Simulation summary

HSE06 predicts that double perovskite Ba$_{2}$MgTeO$_{6}$(100) (outermost layer MgTeO$_{4}$, subsurface O, from the bulk band edges) has an ionization energy of 7.12 eV.